Simulation summary

formula & space group & theory & result \\
\hline
CoMnO4 & Pmc21, no. 26 & r2SCAN+U+rVV10 & elastic constant C11 356 GPa; elastic constant C12 84.1 GPa; elastic constant C13 22.1 GPa; elastic constant C22 348 GPa; elastic constant C23 21.3 GPa; elastic constant C33 48.2 GPa \\
Tl2PuS3 & P21/m, no. 11 & r2SCAN+rVV10 & magnetization M 0.00 μB/atom \\
RbFe2Cl8 & C2/m, no. 12 & r2SCAN+U+rVV10 & average volume of rubidium atoms by Bader partitioning 27.7 Å^3; average volume of iron atoms by Bader partitioning 10.7 Å^3; average volume of chlorine atoms by Bader partitioning 32.3 Å^3 \\
Cs2CuCl5 & I4mm & r2SCAN+rVV10 & energy offset between the first and second valence bands 0.33 eV \\
Mg2Pd3Al9 & C2/c, no. 15 & r²SCAN & mean atoms-in-molecules (AIM) charge on Mg 1.60 e; mean atoms-in-molecules (AIM) charge on Pd -3.77 e; mean atoms-in-molecules (AIM) charge on Al 0.90 e \\
Nb5B2As & I4/mcm, no. 140 & r²SCAN & small-sphere absorption in water over the 400–700 nm range 12 μm²/μm³; small-sphere absorption in water over the 700–1350 nm range 4.6 μm²/μm³ \\
Hf2TaNbC4 & P2/m, no. 10 & r²SCAN & elastic constant C46 27.3 GPa \\
ThMn2Si2 & I4/mmm, no. 139 & r²SCAN & mean imaginary part of the interband dielectric function from 800 to 2500 nm 29 \\
pyrite-type RhSe2 & Pa-3 & r²SCAN & interband part of Im ε(ω) at a photon energy of 0.5 eV 27; interband part of Im ε(ω) at a photon energy of 0.75 eV 26; interband part of Im ε(ω) at a photon energy of 1 eV 18; interband part of Im ε(ω) at a photon energy of 1.25 eV 12; interband part of Im ε(ω) at a photon energy of 1.5 eV 7.0; interband part of Im ε(ω) at a photon energy of 2 eV 6.6 \\
C15H12BF4N3O & P-1, no. 2 & r2SCAN+rVV10 & hole effective mass at 27° from [1−10] 5.4 mₑ; hole effective mass at 11° from [10−1] 22 mₑ; hole effective mass at 7° from [111] 38 mₑ \\
Nb2Rh3Pd3 & Pmmm, no. 47 & r²SCAN & DOS at E_F 0.47 per eV per atom \\
TaMo & Cmmm, no. 65 & r²SCAN & PDOS(E_F) of tantalum 5d orbitals per eV per atom of Ta 0.66; PDOS(E_F) of molybdenum 4d orbitals per eV per atom of Mo 0.52 \\
Mg2RhIn2 & Ibam, no. 72 & r²SCAN & mean atoms-in-molecules (AIM) charge on Mg 1.47 e; mean atoms-in-molecules (AIM) charge on Rh -1.70 e; mean atoms-in-molecules (AIM) charge on In -0.61 e \\
NpNF & Pmmn & r²SCAN & modulus of the Np atomic spin moment with SO coupling 2.49 μB; net spin magnetic moment including spin–orbit interaction 2.87 μB per formula unit \\
LaIn2Ge2 & P-3m1, no. 164 & r²SCAN & (ρλ)_max (worst transport axis) 92.3 ×10⁻¹⁶ Ω m² \\
BaAgF6 & P-1, no. 2 & r²SCAN & effective electron mass at 5° to the [101] direction 4.1 mₑ; effective electron mass at 17° to the [11−1] direction 12 mₑ \\
MnNiCuGa & F-43m, no. 216 & r²SCAN & interband part of Im ε(ω) at a photon energy of 0.5 eV 24; interband part of Im ε(ω) at a photon energy of 0.75 eV 17; interband part of Im ε(ω) at a photon energy of 1 eV 8.6; interband part of Im ε(ω) at a photon energy of 1.25 eV 16; interband part of Im ε(ω) at a photon energy of 1.5 eV 11; interband part of Im ε(ω) at a photon energy of 2 eV 11 \\
Ru6PdP4 & P-6m2, no. 187 & r²SCAN & unscreened Drude ħω_p 2.36 eV; lowest of the three principal unscreened plasma energies 2.16 eV; lowest bulk plasmon energy 22.89 eV; total solar absorptance of an opaque surface 43 %; visible transmittance T_vis at a film thickness of 10 nm 21 %; hyperbolic bandwidth 0.00 eV \\
Ba2UBe2As4 & C2/m & HSE & calculated electronic band gap 0.00 eV \\
Li5Zn2Al2 & P-3m1, no. 164 & r²SCAN & Zn 3d PDOS per atom integrated over occupied states 10; normalized first moment of the occupied Zn 3d projected density of states about E_F -7.33 eV; Al 3p PDOS per atom integrated over occupied states 3.2; normalized first moment of the occupied Al 3p projected density of states about E_F -2.26 eV \\
TaIr2 & Cmmm, no. 65 & r²SCAN & average volume of tantalum atoms by Bader partitioning 11.8 Å^3; average volume of iridium atoms by Bader partitioning 16.9 Å^3 \\
La2Zn5Al3 & Ibam, no. 72 & r²SCAN & calculated electronic band gap 0.00 eV \\
KAcW2O8 & C2/m, no. 12 & r²SCAN & heat of formation -2.78 eV atom⁻¹ \\
MnCo2CuN & P4/mmm, no. 123 & r²SCAN & average volume per atom 10.8 Å^3/atom \\